Calculated properties

Crystal & Case & Method & DOS near E$_F$ (about ±0.4 eV) [states/eV per atom] \\
\hline
shandite-type Pd$_3$Pb$_2$Se$_2$ & Sn$_{\mathrm{Pb}}$ (6-fold site), 1 in 8 & rev-vdW-DF2 & 0.386 \\